Simulation summary

formula	space group	system	functional	remark	result
Ti2Sn3S7Se3	P3m1	+1.5% uniaxial strain along [11-20]	rVV10	-	σ (uniaxial, tension positive) 1.422 GPa
ordered Ge0.75Si0.25	P3m1, No. 156	+2% (0001) biaxial strain, out-of-plane dimension fixed	GFN1-xTB (tight binding)	-	energy difference ΔE with respect to the unstrained lattice 9.757 meV per atom; average in-plane stress (tensile positive) 3.105 GPa
Cu2SiS3	Cmc2_1, No. 36	[100] axis strained uniaxially by +2%	B3LYP	-	atomic volume 19.0 Å3/atom
GaAl3As3Sb	P3m1	+1.2% biaxial strain in the (0001) plane	r2SCAN meta-GGA	-	computed band gap Eg 0.46 eV
GaAl2As2Sb	Cm, No. 8	-	evGW0@r²SCAN	-	computed direct band gap 1.982 eV
Sr2BiCl2	I4/mmm	-	GGA-PBEsol	without LO-TO splitting	top zone-centre optical mode 252 cm⁻¹
RbKAuBi	P2_1/m, No. 11	-	r2SCAN meta-GGA	-	lowest ω_opt(Γ) (< 0 if imaginary) 29.41 cm⁻¹
Au2HgGeS2Te2	Fmm2, No. 42	-	GGA-PBEsol	-	DOS within ~0.2 eV of EF 0.143 states/eV per atom
WNb2Rh3	P4/mmm, No. 123	-	SevenNet-l3i5 (machine-learned potential)	-	lowest ω_opt(Γ) (< 0 if imaginary) 44.25 cm⁻¹
Na2TaBiO6	Fm-3m, No. 225	-	DFT-LDA	doubtful: it includes the strain energy of another functional's geometry	enthalpy of formation -2.11 eV/atom
Ni9Cu2Ag	C2/m	-	GGA-PBEsol	doubtful: it relaxed to a cell whose proportions differ from the given one's by over 8%	DOS within ~0.4 eV of EF 1.292 states/eV per atom; spin polarisation in the vicinity of the Fermi level -58.74 %; shear modulus (VRH average) 82.36 GPa; Young's modulus (Voigt–Reuss–Hill average) 217.8 GPa; maximum phonon frequency at Γ (simulation cell) 300.7 cm⁻¹; largest local magnetic moment (spin contribution) 0.673 μB
Nb3Cr	P4/mmm, No. 123	-	HSE06 hybrid DFT	-	computed band gap Eg 0.00 eV
ordered Cd0.5Zn0.5S0.75Se0.25	R3m, No. 160	-	PET-OMAD-S (machine-learned potential)	-	enthalpy of formation -0.67 eV/atom
Na2ScO6I	R-3	-	rVV10	without LO-TO splitting	top zone-centre optical mode 746 cm⁻¹
ScMnFe2Co2	Imm2	-	HSE06 hybrid DFT	doubtful: it relaxed to a cell whose proportions differ from the given one's by over 8%	DOS within ~0.4 eV of EF 0.432 states/eV per atom; spin polarisation in the vicinity of the Fermi level -29.00 %; maximum phonon frequency at Γ (simulation cell) 332.9 cm⁻¹; largest local magnetic moment (spin contribution) 4.095 μB
wurtzite-derived Mg2SbN3	Cmc21	-	PBEsol+D3(BJ)	-	computed direct band gap 1.481 eV